Simulation summary

Formula, Space group, Method, Formation energy from the elements [eV/atom]
Y5Ir3, P63/mcm, r²SCAN, -0.78
YAg2F5, Pnma, r²SCAN, -2.79
YPt6Ga, P4/mmm, r²SCAN, -0.75
SrNi2Te3O8Cl2, P21/c, r2SCAN+U+rVV10, -1.52
Mg2Cu2Zn, C2/c, r²SCAN, -0.11
CuOs2F12, P-1, r2SCAN+rVV10, -1.97
K3LiPu2O9, P-3m1, r²SCAN, -2.30
Y2Pt3ZnGe4, P-4m2, r²SCAN, -0.86
PaMn2Si2C, P4/mmm, r²SCAN, -0.47
CrNb2Se6, P-1, r2SCAN+rVV10, -0.88
Gd2MgPtO6, P21/c, r²SCAN, -2.72
V2WCo9, R3m, r²SCAN, 0.01
C10H9N3O2, P21, r2SCAN+rVV10, -0.18
Y4CoAu3, P4/mmm, r²SCAN, -0.71
Na3Cr2USe6, C2/m, r²SCAN, -1.26
Sr2Mg3Bi4, Cmce, r2SCAN+rVV10, -0.69
Li2In2TeSe3, C2, r2SCAN+rVV10, -0.95
Hf6CuC4, Cmcm, r²SCAN, -0.87
Li8Ce7Ge10, Cmmm, r²SCAN, -0.73
CaY4S6, Cmcm, r²SCAN, -2.36
Sr2La4As3N2, I4/mmm, r2SCAN+rVV10, -1.49
LaFeGe3, I4mm, r²SCAN, -0.45
SrAg2In5, Immm, r²SCAN, -0.27
Zr4Rh2N, Fd-3m, r²SCAN, -1.11
MoFe14Al, Cmmm, r²SCAN, 0.00
Fe2P2O7, P21/c, r2SCAN+U, -2.23
C3H8NO5P, P21/c, r2SCAN+rVV10, -0.89
Cu2ZrIn, Fm-3m, r²SCAN, -0.28
Na2ZnGe2S6, Cc, r²SCAN, -0.85
C17H14Cl2O3, P-1, r2SCAN+rVV10, -0.16
Pd9BiSb2, P4/mmm, r²SCAN, -0.30
Ca4Ag3Ge, R-3m, r²SCAN, -0.41